{"formula": "W", "sg": "Im3̄m", "case": "lattice vacancy (VW)", "xc": "RPBE", "remark": "the same calculation in r2SCAN missed its lab check on diffusion in compounds, but not in pure metals", "formation energy [eV]": 3.22}
{"formula": "bond scission of adsorbed CHCHC(C)O that gives CCHC(C)O* and H* on ruthenium (101̄5)", "xc": "harmonic transition-state theory on RPBE//rev-vdW-DF2", "log10 of the forward rate constant in s⁻¹ (200 °C)": 11.1, "log10 of the forward rate constant in s⁻¹ (300 °C)": 11.5, "log10 of the forward rate constant in s⁻¹ (400 °C)": 11.8, "log10 of the backward rate constant in s⁻¹ (300 °C, per site at unit coverages)": 7.1}
{"formula": "(2×1)-reconstructed Si(100) surface with each dimer atom capped by one H", "case": "surface Si atom (bonded to 3 Si, and to O of the adsorbate; level with the adsorbate-free surface's top heavy atom) beside reacted 2,2,6,6-tetramethyl-3,5-heptanedione (enol) (turned into C11H21O2 (with H from the slab, on Si)), adsorption density 0.42 nm⁻²", "xc": "HSE06 ΔSCF on r2SCAN+rVV10 geometries", "remark": "its lab check passed, but had no case like this; other products may be lower", "core-level Si 2p3/2 binding energy (from the vacuum level of the adsorbate-free surface, calibrated to one measured line) [eV]": 104.83, "core-level Si 2p3/2 binding-energy shift (relative to the substrate's own line) [eV]": 0.92}
{"formula": "amorphous oxide with a metal composition of In:Ga:Zn = 5:1:6", "case": "O atom (bonded to 1 Ga and 2 Zn at 1.81 to 1.93 Å), no defects, quench #1", "xc": "r2SCAN with semicore states", "remark": "such values missed their lab check; a learned potential made the glass; the sign means little, as η is near 1", "quadrupole coupling C_Q of ¹⁷O [MHz]": 4.88}